Simulation summary

Calculations on Ta3NbPd8 (space group C2/m) with revTPSS (remark: doubtful: it includes the strain energy of another functional's geometry) yield a ΔH_mix relative to TaPd2 (Immm) and NbPd2 (Immm) of 0.123 meV atom⁻¹.